At the r2SCAN meta-GGA level, monoclinic Ag3Mg2P5O16 (P2/c, No. 13) shows an electron mass (at 6° from [10−1]) of 0.56 m_e, an electron mass (at 21° from a) of 0.58 m_e and an electron mass (along b) of 0.62 m_e.

According to r2SCAN with spin–orbit coupling, orthorhombic barium nitridoborate (P2_12_12_1, No. 19) has a valence spin splitting of 10 meV and a conduction spin splitting of 0.00 meV.

At the r2SCAN meta-GGA level, Ag4Au3Ge (Immm) shows a resistivity times mean free path along worst axis of 14.8 ×10⁻¹⁶ Ω m².

At the r2SCAN meta-GGA level, monoclinic ZrAu6Ga (C2/m, No. 12) shows a mean Bader basin volume (Zr) of 12.8 Å³, a mean Bader basin volume (Au) of 19.3 Å³ and a mean Bader basin volume (Ga) of 13.2 Å³.

At the r2SCAN+U level, triclinic Lu2CuPo2O6(SO4)2 (P-1, No. 2) shows a site moments (Cu) of 0.70 μB.

According to r2SCAN meta-GGA, tetragonal LaPt2In2 (I4/mmm, No. 139) has a width of hyperbolic range of 0.00 eV and a mean interband ε2 from 800 to 2500 nm of 28.

At the r2SCAN meta-GGA level, monoclinic Ba5Bi2O9(O2) (C2, No. 5) shows a distance to the next valence band of 0.00 eV.

According to r2SCAN+rVV10, monoclinic Na2U3S8 (C2/m, No. 12) has a formation energy of -1.55 eV/atom.

According to HSE06 hybrid DFT, Gd3NpO4Br4 (Amm2) has a calculated least direct gap of 3.23 eV.

According to r2SCAN meta-GGA, Sc2Pt2Al (Immm) has a calculated band gap of 0.00 eV.

According to r2SCAN+U, tetragonal CeZrMoO6 (P4_2nm, No. 102) has a Curie temperature of 33 K, a mean field temperature of 41 K, a Curie Weiss temperature of 41 K, a magnon bandwidth of 17 meV, a spin wave stiffness of 63 meV Å² and an exchange stiffness of 0.42 pJ/m.

According to r2SCAN+rVV10, monoclinic C14H10Br2CuN4 (P2_1/c, No. 14) has an energy above hull of 308 meV/atom, a cohesive energy of 5.04 eV/atom and a density of 2.26 g/cm³.

At the r2SCAN meta-GGA level, cubic Y6Sn2ON (Fm-3m, No. 225) shows a mean interband ε2 from 800 to 2500 nm of 20.

According to r2SCAN+rVV10, hexagonal Ba2CuAuSb2 (P-6m2, No. 187) has a plasma frequency of 0.63 eV, a rms Fermi velocity of 3.16 ×10⁵ m/s, a resistivity times mean free path of 471 ×10⁻¹⁶ Ω m², a lowest plasma frequency of 0.31 eV, a highest plasma frequency of 0.74 eV and a resistivity times mean free path along best axis of 366 ×10⁻¹⁶ Ω m².

At the r2SCAN meta-GGA level, hexagonal VCoGa (P6_3/mmc, No. 194) shows a unscreened plasma energy of free electrons of 3.50 eV, a least unscreened plasma energy over polarisations of 3.41 eV, a lowest plasmon of 19.50 eV, a plasmonic quality −ε1/ε2 at 633 nm of 0.48, a sunlight absorbed by an opaque piece of 38 % and a daylight through a 10 nm film of 26 %.

According to r2SCAN+rVV10, the 121Sb Mössbauer spectrum of AgSbTe (C2/m) has an isomer shift against InSb (Sb) of -3.17 mm/s, a quadrupole coupling (Sb) of 13.23 mm/s, a field gradient Vzz (Sb) of -30.2 ×10²¹ V/m² and a field gradient's asymmetry (Sb) of 0.03.